Computed values

Crystal  Case  Method  Remark  Result
amorphous InGaZnO4  O atom (neighbours Zn at 1.87 Å (which has 4 O), In at 2.08 Å (5 O), In at 2.16 Å (6 O), Zn at 2.32 Å (4 O); 2.36 Å from the defect) at an O vacancy holding two H (charge +1; as two H on metals; the missing O was bonded to 2 In, 1 Ga and 1 Zn; nearest metals Ga at 2.1 Å, In at 2.2 Å, Zn at 2.3 Å, In at 2.5 Å and Zn at 3.2 Å)  LAK on r²SCAN geometries  a learned potential made the glass; the structure isn't a minimum in HSE06; this form is never the stable one in HSE06  net s spin on the atom (in its PAW sphere) 0.007 electrons; net p spin on the atom (in its PAW sphere) 0.166 electrons
gaseous RhCp(NCMe)  name: (acetonitrile)(cyclopentadienyl)rhodium  r²SCAN-D4//ωB97X-D3(BJ)  not checked against measurements  vertical ionization energy 5.91 eV; adiabatic ionization energy 5.65 eV; adiabatic electron affinity 0.73 eV; anion vertical detachment energy 1.33 eV